DFT results

Sc6IrSb2(10-10) surface in No. 189, film thickness 6.6 Å; r²SCAN; work function: 3.26 eV
SrMgAl4(10-10) surface in No. 191, film thickness 16.1 Å; GGA-PBEsol; work function: 4.07 eV
V5W4Ru, (101)-oriented film, ~9 Å thick ({510} of the parent cubic lattice), outermost V replaced by Ta; HSE; work function: 3.81 eV
MnCo2Al3(110) surface in No. 123, film thickness 4.0 Å; GGA-PBEsol; work function: 4.74 eV
MnNi2Cu(100) surface in No. 139, film thickness 5.4 Å; HSE; work function: 4.26 eV
orthorhombic gadolinium manganite(001) surface, film thickness 10.6 Å; GGA-PBEsol (remark: not the ground state); work function: 3.94 eV
Au5Ag2(001) surface in No. 15, film thickness 7.5 Å; r²SCAN; work function: 4.69 eV
BaMnPF(100) surface in No. 129, film thickness 5.9 Å; LDA; work function: 2.40 eV
NbWS2Te2, neutral vacancy on the W sublattice in a sheet, 36 atoms per supercell; HISS (remark: doubtful); work function: 5.33 eV
CaSc4Ga5(110) surface in No. 123, film thickness 9.5 Å; r²SCAN+D3(BJ); work function: 3.61 eV
FePd2O6, Ni substituting for Pd in a sheet, 1 in 8; GGA-PBEsol; work function: 6.86 eV
Sr3CaZn2, (110)-oriented film, thickness ~8 Å, Cd replacing the outermost Ca atoms; GGA-PBEsol; work function: 2.68 eV
Ti2Ru3Sb2(11-20) surface in No. 160, film thickness 8.7 Å; GGA-PBEsol; work function: 4.13 eV
MgGa2(110) surface in No. 139, film thickness 4.3 Å; PBEsol+D3(BJ); work function: 4.14 eV
SrAgGe3(100) surface in No. 107, film thickness 6.8 Å; PBEsol+D3(BJ); work function: 3.88 eV
Pt4Pd5Ge4(101) surface in No. 87, film thickness 11.1 Å; r²SCAN+SOC; work function: 4.96 eV
ScCrAs2(11-20) surface in No. 166, film thickness 3.8 Å; r²SCAN; work function: 4.44 eV
CoNiCu2(11-20) surface in No. 160, film thickness 7.4 Å; r²SCAN; work function: 4.35 eV
LaNiGeN in P4/nmm, (100) surface, 3.8 Å film; r²SCAN; work function: 2.90 eV
HfPdNiAl(11-20) surface in No. 187, film thickness 8.3 Å; HSE; work function: 4.36 eV
RuIr5(100) surface in No. 65, film thickness 3.8 Å; rMS-RPBEl; work function: 5.50 eV
CoPtNi3Al3(110) surface in No. 99, film thickness 8.0 Å; r²SCAN; work function: 4.93 eV
CaLaRh4In2 in P-6m2, (11-20) surface, 11.3 Å film; optB88-vdW; work function: 3.85 eV
Zr2VS4Te2 in No. 8, ultrathin sheet, thickness 1 layer; r²SCAN (remark: doubtful); work function: 5.69 eV
Sc6SeS5(010) surface in No. 12, film thickness 5.5 Å; r²SCAN+SOC; work function: 2.78 eV
NbRu2NiAl2(010) surface in No. 38, film thickness 4.2 Å; LDA; work function: 4.85 eV
YIr3(100) surface in No. 12, film thickness 12.9 Å; GGA-PBEsol; work function: 4.47 eV
ScZrCoSi2(010) surface in No. 12, film thickness 7.7 Å; HSE; work function: 4.26 eV
Hf3ZrPd2(110) surface in No. 99, film thickness 4.6 Å; SCAN+rVV10; work function: 4.12 eV
Mg4FeRh5(101) surface in No. 123, film thickness 6.0 Å; HSE (remark: doubtful); work function: 3.56 eV
BaRh2GeP, (100) film, about 8 Å thick, with Ru for the outermost Rh; HSE; work function: 4.09 eV
La2AuGe, (110)-oriented film, slab thickness of about 10 Å, surface indexed in the ordered cell; HSE; work function: 2.85 eV